Calculated properties

Formula, Case, Theory, Remark, Result
Cl-for-H exchanged 4H-SiC(000-1) (12.2 per nm²) starting from one H on every top C, "periodic surface cell, 0.98 nm² in area", r²SCAN+rVV10, "a rebuilt layer, which a real surface needn't reach; from a provisional projection; on the hexagonally stacked one of this polytype's two terraces", "mean ICOHP of the intact Si–C back bonds before modification, for surface Si bonded to 1 Cl of the added atoms -7.27 eV; ⟨ICOHP⟩ of intact Si–C backbonds, after modification, surface Si with 1 added Cl -7.01 eV"
"diamond(111), with one H on each top C atom, after replacing 13.7 H per nm² by F", 0.88 nm² cell, r²SCAN+rVV10, from a provisional projection, "mean ICOHP of the intact C–C back bonds before modification, for surface C bonded to 1 F of the added atoms -10.78 eV; back-bond strength as mean ICOHP after modification, intact C–C bonds of surface C bonded to 1 added F -10.83 eV"